- cubic tantalum carbide: Ziman's formula (on r²SCAN's electron-phonon coupling, with PBEsol's spin-orbit correction) rise of the phonon-limited resistivity with temperature at 300 K in r2SCAN, with any correction for spin-orbit coupling 0.386 % per K